Q: What does LC-ωPBE-D3(BJ)/SMD//B3LYP-D4 give for the aqueous-phase reaction Ge(SiH3)2(OH)-GeH3 + H2O (Ge–Ge cleavage, SiGe cluster model) (3 further explicit waters, in pure water, associative path) (remark: this method missed its lab check; in ωB97M-V/SMD it lies below a neighboring minimum, so is no barrier from that side)?
A: The Gibbs energy of activation for TS1 measured from the separated reactants (Ge-O formation and H transfer, 25 °C) is 136.5 kJ/mol, the Gibbs energy ΔG of transition state 3 (hydrogen transfer step) with respect to infinitely separated reactants at 25 °C is 147.3 kJ/mol and the Gibbs free energy of the fourth transition state (H transfer) relative to the separated reactants at 25 °C is 141.8 kJ/mol.

Q: What does PBE0-D3(BJ)/SMD//B3LYP-D4 give for the aqueous cleavage of the Si-O bond of SiF2-O in the ring SiF2O(SiH2O)3 (a cluster model of SiO2) by F⁻ (3 further explicit waters, etchant at 1 mol/L, associative path) (remark: this method missed its lab check; in ωB97M-V/SMD it lies below a neighboring minimum, so is no barrier from that side)?
A: The ΔG of TS1 for Si-F bond formation at 25 °C with respect to the separate reactants is 26.3 kJ/mol.

Q: What does ωB97M-V/SMD//B3LYP-D4 give for F⁻ attack on Si(OH)F2-H in water with cleavage of the Si–H bond (3 further explicit waters, etchant at 1 mol/L, associative path) (remark: this method missed its lab check; no saddle was found, so a constrained structure stands in for it)?
A: The ΔG of TS1 for Si-F bond formation at 25 °C with respect to the separate reactants is 22.3 kJ/mol.

Task: estimate the ωB97M-V/C-PCM//B3LYP-D4 result for Si–Ge bond oxidation in SiH3-GeH3 (SiGe cluster model) by aqueous H2O2 (3 further explicit waters, etchant at 1 mol/L, multistep oxidation) (remark: this method missed its lab check; in ωB97M-V/SMD it lies below a neighboring minimum, so is no barrier from that side).
Answer: relative Gibbs free energy of TS1 (Si-O bond forming and 2 H transfers, 25 °C, separated reactants set to zero) 108.9 kJ/mol

Q: What does r2SCAN-D4/SMD//B3LYP-D4 give for Si–N hydrolysis (cluster: Si(CH3)(OH)2-NHSiH3, model for: SiCN, reagent and solvent: water) (3 further explicit waters, in pure water, associative path) (remark: this method missed its lab check; in ωB97M-V/SMD it lies below a neighboring minimum, so is no barrier from that side)?
A: The Gibbs energy of activation for TS1 measured from the separated reactants (Si-O formation and H transfer, 25 °C) is 81.5 kJ/mol and the ΔG(TS2, Si–N cleavage + 2 H transfers) vs. separated reactants at 25 °C is 76.3 kJ/mol.

Q: What does ωB97M-V/SMD//B3LYP-D4 give for the reaction of H3PO4(aq) with the low-k SiOCH model cluster Si(CH3)(OH)2-OSi(OH)3 that cleaves the Si–O bond (3 further explicit waters, etchant at 1 mol/L, associative path) (remark: this method missed its lab check; in ωB97M-V/SMD it lies below a neighboring minimum, so is no barrier from that side)?
A: The ΔG of TS1 for Si-O bond formation at 25 °C with respect to the separate reactants is 75.0 kJ/mol.

Task: estimate the PBE0-D3(BJ)/SMD//B3LYP-D4 result for the Si–N bond-breaking reaction between NH2O⁻ and a cluster mimicking silicon nitride (SiF3-N(SiH3)2) under aqueous conditions (3 further explicit waters, etchant at 1 mol/L, associative path) (remark: this method missed its lab check; no saddle was found, so a constrained structure stands in for it; in ωB97M-V/SMD it lies below a neighboring minimum, so is no barrier from that side).
Answer: ΔG of TS1 for Si-N bond formation at 25 °C with respect to the separate reactants 33.1 kJ/mol

Q: What does PBE0-D3(BJ)/SMD//B3LYP-D4 give for the aqueous oxidation of the Si-H bond of Si(GeH3)2(OH)-H (a cluster model of SiGe) by H2O2 (3 further explicit waters, etchant at 1 mol/L, multistep oxidation) (remark: this method missed its lab check; in ωB97M-V/SMD it lies below a neighboring minimum, so is no barrier from that side)?
A: The Gibbs energy of activation for TS1 measured from the separated reactants (Si-O formation and H transfer, 25 °C) is 79.5 kJ/mol.

Q: What does ωB97M-V/C-PCM//B3LYP-D4 give for the aqueous cleavage of the Ge-Ge bond of GeHF2-GeH3 (a cluster model of germanium) by F⁻ (3 further explicit waters, etchant at 1 mol/L, associative path) (remark: this method missed its lab check; no saddle was found, so a constrained structure stands in for it; in ωB97M-V/SMD it lies below a neighboring minimum, so is no barrier from that side)?
A: The ΔG of TS1 for Ge-F bond formation at 25 °C with respect to the separate reactants is 38.8 kJ/mol.

Q: What does DLPNO-CCSD(T)/CBS//B3LYP-D4 plus ωB97M-V/SMD solvation give for the aqueous cleavage of the Si-Cl bond of SiCl3-Cl by F⁻ (3 further explicit waters, etchant at 1 mol/L, associative path) (remark: this method missed its lab check; in ωB97M-V/SMD it lies below a neighboring minimum, so is no barrier from that side)?
A: The ΔG of TS1 for Si-F bond formation at 25 °C with respect to the separate reactants is 44.0 kJ/mol.

Q: What does PBE0-D3(BJ)/SMD//B3LYP-D4 give for Si–O hydrolysis (cluster: Si(OH)3-OSi(OH)3, model for: SiO2, reagent and solvent: water) (3 further explicit waters, in pure water, associative path) (remark: this method missed its lab check; in ωB97M-V/SMD it lies below a neighboring minimum, so is no barrier from that side)?
A: The relative Gibbs free energy of TS1 (Si-O bond forming and 2 H transfers, 25 °C, separated reactants set to zero) is 65.7 kJ/mol and the Gibbs free energy of TS2 (Si–O bond cleavage with H transfer) relative to the separated reactants at 25 °C is 72.1 kJ/mol.

Task: estimate the LC-ωPBE-D3(BJ)/SMD//B3LYP-D4 result for the Ge(GeH3)3-GeH3 + F⁻ reaction in water (Ge-Ge cleavage, Ge cluster model) (3 further explicit waters, etchant at 1 mol/L, direct path with no adduct) (remark: this method missed its lab check; in ωB97M-V/SMD it lies below a neighboring minimum, so is no barrier from that side).
Answer: ΔG‡ of the first step (concerted Ge–F formation and Ge–Ge cleavage) measured from the separated reactants at 25 °C 168.8 kJ/mol